{"formula": "Sr₁₆SnSi₇O₃₂", "sg": "P1", "case": "window: 600 780", "xc": "r2SCAN", "position of the strongest Raman peak between 600 and 780 cm⁻¹ [cm⁻¹]": 775, "Raman scattering efficiency of the strongest peak in the 600–780 cm⁻¹ range [10⁻⁹ per cm and steradian]": 17.9, "Raman efficiency summed over all non-longitudinal modes between 600 and 780 cm⁻¹ [10⁻⁹ per cm and steradian]": 36.1, "Raman area ratio A_peak/A_total (strongest peak within 600–780 cm⁻¹ over full spectrum) [%]": 11, "frequency of the highest optical mode at q = 0 neglecting LO–TO splitting [cm⁻¹]": 976}